Simulation summary

formula  symmetry  system  method  result
CoNi5Ge2  Pbam  Zn substituting for Ge, 1 in 8  DFT (LDA)  average DOS within approximately ±0.4 eV of the Fermi level 1.003 states/eV per atom; spin polarisation in the vicinity of the Fermi level -30.18 %; total magnetic moment per cell 6.284 μ_B; highest spin magnetic moment among all atomic sites 0.870 μ_B
YGaAl2  P4/mmm, tetragonal  Sn on the Al site, 1 in 16  TASK  average DOS within approximately ±0.4 eV of the Fermi level 0.293 states/eV per atom
dihafnium silicide (Hf2Si)  I4/mcm, tetragonal  Ru on the Hf site, 1 in 16  hybrid DFT (HSE06)  average DOS within approximately ±0.4 eV of the Fermi level 0.381 states/eV per atom
FeSnPb  Ima2  -  DFT-PBEsol  average DOS within approximately ±0.4 eV of the Fermi level 0.729 states/eV per atom; spin polarisation in the vicinity of the Fermi level -31.36 %; highest spin magnetic moment among all atomic sites 1.998 μ_B
SrAg2Al3  P6/mmm, hexagonal  Cu on the Ag site, 1 in 12  DFT (r2SCAN)  average DOS within approximately ±0.4 eV of the Fermi level 0.262 states/eV per atom
Al5Ge  Cmmm, orthorhombic  neutral Ge-on-Al antisite defect (site 3 of 3), 36-atom cell  r2SCAN+rVV10  average DOS within approximately ±0.4 eV of the Fermi level 0.378 states/eV per atom
BaCa3Pd  Pm-3m, cubic  neutral interstitial B, 40-atom cell  DFT (r2SCAN)  average DOS within approximately ±0.4 eV of the Fermi level 0.841 states/eV per atom
Zr2Al3  Fdd2, orthorhombic  Ni on the Al site (10-fold site), 1 in 18  DFT (LDA)  average DOS within approximately ±0.4 eV of the Fermi level 0.654 states/eV per atom
CaNi4Sn2  I4/mcm, tetragonal  -  HSEsol  average DOS within approximately ±0.4 eV of the Fermi level 0.403 states/eV per atom
Ba2MgSbO6  Fm-3m, cubic  neutral interstitial N, 30-atom cell  DFT-PBEsol  average DOS within approximately ±0.4 eV of the Fermi level 0.121 states/eV per atom
Ti2In5  P4/mbm, tetragonal  Zr on the Ti site, 12.5% Zr  hybrid DFT (HSE06)  average DOS within approximately ±0.4 eV of the Fermi level 0.490 states/eV per atom
Ti5Ru8Al3  P2/m, monoclinic  Ga on the Al site (site 2 of 2), 1 in 6  hybrid DFT (HSE06)  average DOS within approximately ±0.4 eV of the Fermi level 0.277 states/eV per atom